Calculated properties

Within PBE0-D3(BJ), gaseous ZrF4 is found to have a μ of 0.00 D, a HOMO energy level of -12.21 eV, a calculated E_LUMO − E_HOMO of 11.00 eV, an E_ZPE of 21.3 kJ mol⁻¹, a standard absolute molar entropy, 298 K of 322 J/(mol K) and a harmonic vibrational frequency of the most intense IR band of 680 cm⁻¹.
gaseous [Ba(NEtMe)2]2 was studied in PBE0-D3(BJ), where its μ equals 8.17 D, its HOMO energy level equals -4.15 eV, its calculated E_LUMO − E_HOMO equals 3.17 eV, its E_ZPE equals 1134.7 kJ mol⁻¹, its standard absolute molar entropy, 298 K equals 787 J/(mol K) and its harmonic vibrational frequency of the most intense IR band equals 2876 cm⁻¹.
gaseous C5H10Si (SMILES C#C[Si](C)(C)C) (from the crystal with space group P21, 6 formula units per primitive cell) was studied in rev-vdW-DF2, where its μ equals 0.46 D, its lowest normal-mode frequency (harmonic) equals 114 cm⁻¹ and its mean Si-C bond length equals 1.868 angstrom.
gaseous AlCl(NEt2) (name: chloro(diethylamido)aluminium) was studied in ωB97M-V without VV10//ωB97X-D3(BJ), where its dipole moment μ equals 2.73 D.